Calculated properties

According to rSCAN, cubic lanthanum boride LaB6 in Pm-3m, No. 221 (pressure: 4 GPa) has a DOS within ~0.2 eV of E_F of 0.121 states/eV per atom.